According to transition-state theory on rev-vdW-DF2 with r2SCAN+rVV10's prefactor, a single S adatom on clean NiSi(010) (Pnma setting with b as the shortest axis) (remark: the same calculation in r2SCAN+rVV10 missed its lab check on barriers; probably depends on the cell's size; the thin slab distorts; the surface is metastable, as it has a lower form) has a per-path rate constant for hopping in the lowest-barrier direction at 25 °C of 180 s⁻¹, a per-path rate constant for hopping in the lowest-barrier direction at 100 °C of 24000 s⁻¹, a per-path rate constant for hopping in the lowest-barrier direction at 250 °C of 6.2e+06 s⁻¹ and a per-path rate constant for hopping in the lowest-barrier direction at 400 °C of 1.4e+08 s⁻¹.
According to transition-state theory on r2SCAN+rVV10, a single Ta adatom on Pd(111) (remark: this method missed its lab check on barriers; the slab's magnetism may be an artefact; the prefactor is assumed, and may be tenfold off; only a scale, as the barrier is under 3 kT) has a per-path rate constant for hopping in the lowest-barrier direction at 25 °C of 3.5e+11 s⁻¹, a per-path rate constant for hopping in the lowest-barrier direction at 100 °C of 7.8e+11 s⁻¹, a per-path rate constant for hopping in the lowest-barrier direction at 250 °C of 2.1e+12 s⁻¹ and a per-path rate constant for hopping in the lowest-barrier direction at 400 °C of 3.9e+12 s⁻¹.